| Compound | Symmetry | System | Functional | Remark | ΔE<sub>f</sub> [eV] |
|---|---|---|---|---|---|
| Al5BN3As3 | P3m1 | neutral Al vacancy (site 5 of 5), 48-atom cell, from the pure elements | PBEsol | - | -0.43 |
| C1 Ge1 Si2 | Pmc2<sub>1</sub> | neutral missing germanium atom (site 2 of 2), 32-atom cell, chemical potentials of the pure elements | r²SCAN+SOC | doubtful: it includes the strain energy of another functional's geometry | 0.79 |
| Hf1 Pd2 Si2 | I4/mmm | neutral silicon-on-palladium antisite, 25-atom cell, chemical potentials of the pure elements | MS1 | doubtful: it includes the strain energy of another functional's geometry | 2.08 |
| As3 Ga2 In3 Sb2 | I-4m2 | neutral missing indium atom (next to 4 As), 30-atom cell, chemical potentials of the pure elements | HSE06 | doubtful: it includes the strain energy of another functional's geometry | 4.00 |
| Br1 Cl2 Ru1 | Cc | neutral missing chlorine atom (site 1 of 2), 32-atom cell, chemical potentials of the pure elements | HSE06+D3(BJ) | doubtful: it includes the strain energy of another functional's geometry | 2.27 |
| Ag1 Pt2 Te3 | P-3m1 | neutral tellurium-on-platinum antisite (next to 2 Ag and 4 Te), 36-atom cell, chemical potentials of the pure elements | r²SCAN | - | 1.42 |
| Mg1 Ni1 Pd1 Sc1 | F-43m | neutral scandium-on-magnesium antisite, 32-atom cell, chemical potentials of the pure elements | HSE06 | doubtful: it includes the strain energy of another functional's geometry | -0.34 |
| Al6 Sr5 | P-6m2 | neutral missing strontium atom (14-fold site), supercell of 33 atoms, under aluminum-rich conditions | r²SCAN+SOC | doubtful: it includes the strain energy of another functional's geometry | 1.04 |
| MgTi5 | P-6m2 | neutral Ti-on-Mg antisite, 24-atom cell, Ti-rich | PET-OMat-S (machine-learned potential) | - | 0.31 |
| CeNi2Si2 | I4/mmm | neutral Si vacancy, 25-atom cell, from the pure elements | r²SCAN | - | 3.06 |
| Al11 Ru1 Y1 | P-1 | neutral missing aluminum atom (next to 12 Al, 1 Ru and 1 Y), 26-atom cell, chemical potentials of the pure elements | PET-OMAD-S (machine-learned potential) | - | 0.77 |
| Ca3 Cu2 Ga9 | C2/m | neutral missing gallium atom (8-fold site), 28-atom cell, chemical potentials of the pure elements | HSE06 | doubtful: it includes the strain energy of another functional's geometry | 1.31 |
| Ca2Cu4ZnGa3 | P-4m2 | neutral Ga vacancy (5-fold site), 30-atom cell, from the pure elements | r²SCAN | - | 1.64 |
| VPt14Zn | P4/mmm | neutral O interstitial, 32-atom cell, from the pure elements | HSE06 | doubtful: it includes the strain energy of another functional's geometry | 2.69 |
| As3 La4 Se1 | P2/c | neutral missing selenium atom, 32-atom cell, chemical potentials of the pure elements | MACE-MPA-0 (machine-learned potential) | - | 4.62 |
| BaSrMgPd | R3m | neutral H interstitial, 28-atom cell, from the pure elements | PBEsol | - | -0.53 |
| Mo1 S4 V1 | - | neutral vanadium-on-molybdenum antisite in a sheet, 36-atom cell, chemical potentials of the pure elements | r²SCAN | - | -0.08 |
| Al2 In1 N7 Sc4 | Cm | neutral missing scandium atom (site 2 of 4), 42-atom cell, chemical potentials of the pure elements | vdW-DF | doubtful: it includes the strain energy of another functional's geometry | 8.35 |
| O6 Sb1 Sr2 Tl1 | R-3 | neutral missing strontium atom, 30-atom cell, chemical potentials of the pure elements | MACE-MPA-0 (machine-learned potential) | - | 8.19 |
| YScSb2 | P-3m1 | neutral Y vacancy, 36-atom cell, from the pure elements | PBEsol | - | 4.43 |
| Mg2Cd3S3Te2 | Cm | neutral H interstitial, 30-atom cell, from the pure elements | vdW-DF3-opt2 | doubtful: it includes the strain energy of another functional's geometry | 0.87 |
| Pt8 Sr3 Zn1 | Cm | neutral missing strontium atom (next to 12 Pt and 4 Sr), 36-atom cell, chemical potentials of the pure elements | PBEsol | - | 3.08 |
| Ag1 S2 | Cc | neutral silver-on-sulfur antisite (site 4 of 4), supercell of 36 atoms, under sulfur-rich conditions | r²SCAN+D4 | - | 1.92 |
| As2 Ca1 La1 Pd2 | P-3m1 | neutral missing arsenic atom, 24-atom cell, chemical potentials of the pure elements | optB88-vdW | doubtful: it includes the strain energy of another functional's geometry | 2.57 |
| S8 Ta1 V1 W2 | P3m1 | neutral missing sulfur atom (site 2 of 8), 36-atom cell, chemical potentials of the pure elements | r²SCAN+D3(BJ) | doubtful | 1.65 |
| Fe4 Mg1 Ti1 | F-43m | neutral titanium-on-magnesium antisite, 24-atom cell, chemical potentials of the pure elements | PBEsol | doubtful | -1.07 |
| Zr4RuPd | P4/mmm | neutral Zr vacancy (13-fold site), 24-atom cell, from the pure elements | optB88-vdW | doubtful: it includes the strain energy of another functional's geometry | 3.49 |
| Cd5 S4 Se1 | I-4 | neutral missing cadmium atom (next to 4 S), 30-atom cell, chemical potentials of the pure elements | r²SCAN | - | 4.57 |
| Ga3 In5 S3 Se5 | P3m1 | neutral missing gallium atom (site 1 of 3), 48-atom cell, chemical potentials of the pure elements | HSE06+D3(BJ) | doubtful: it includes the strain energy of another functional's geometry | 2.93 |
| Ge3Si11C2 | P1 | neutral Si vacancy (site 9 of 11), 32-atom cell, from the pure elements | HSE06 | doubtful: it includes the strain energy of another functional's geometry | 1.92 |
| VTaCSi | P-3m1 | neutral Ta interstitial, 32-atom cell, from the pure elements | PBEsol | - | 2.86 |
| Bi2S3 | P-1 | neutral Bi vacancy (site 3 of 3), 30-atom cell, S-rich | PBEsol | - | 1.83 |